ReRb2Br6 in Fm-3m, (111)-oriented surface, slab thickness = 12.1 Å
functional: HISS
remark: not the ground state
largest local spin magnetic moment μ_spin: 2.346 μB

ordered TiPtCuIn0.5Al0.5 in P-4m2, hafnium incorporated on the titanium sublattice (14-fold site), 1 in every 8 substituted
functional: HSE
substitution energy: -0.32 eV

Pd6NiAg in P4/mmm, neutral Pd-on-Ag antisite, 32-atom cell, from the pure elements
functional: PET-OMat-S (machine-learned potential)
defect formation enthalpy ΔH_f: 0.10 eV

Na3Ca2BiO6 in Fddd, (001) surface, 10.0 Å film
functional: HSE
specific surface energy: 0.97 J/m2